## silver copper sulfide [Cmcm, #63], P-on-S substitution (P_S), 1-in-8 replacement
r2SCAN results
energy of substitution: 0.7 eV

## MgB7 [C2/m], Be substituting for Mg (2-fold site), 1 in 8
r2SCAN results
energy of substitution: 1.5 eV

## (11-20)-oriented Rb3HCl2 surface [P-3m1, #164], slab thickness = 9.0 Å
mBEEF results
calculated lowest direct bandgap: 3.155 eV

## Sc2FePt [Fm-3m, #225], neutral Sc vacancy (V_Sc), 32-site supercell, all Δμ = 0 relative to the elemental phases
r2SCAN results
E_form: 3.9 eV

## (110)-oriented MgAu7Al2 surface [I4/mmm, #139], slab thickness = 8.5 Å
HSE06 results
calculated band-gap energy: 0.0 eV

## (110)-oriented CuGaGe surface [F-43m, #216], slab thickness = 8.2 Å
HISS+SOC results
calculated band-gap energy: 0.0 eV

## (11-20)-oriented Zr2Sn surface [P63/mmc, #194], slab thickness = 10.0 Å
r2SCAN results
specific surface energy: 1.4 J/m^2

## NbVB2 [Pm, #6]
vdW-DF2 results
density of states N(E) averaged over approximately EF ± 0.4 eV: 0.312 states/eV per atom

## TaTe4I [P-1, #2], freestanding sheet, 2 layers thick
rVV10 results
cleavage energy Ecl: 0.4 J/m^2

## (010)-oriented Cs2PdBi2 surface [Cmcm, #63], slab thickness = 7.6 Å
PBEsol results
ionization energy: 2.6 eV

## TiIrGe [P-6m2, #187]
HSEsol results
density of states N(E) averaged over approximately EF ± 0.4 eV: 0.500 states/eV per atom

## BaRhPdBi2 [P-1, #2], Sb-on-Bi substitution (Sb_Bi) (5-fold site), 1-in-12 replacement
WC results
density of states N(E) averaged over approximately EF ± 0.4 eV: 0.609 states/eV per atom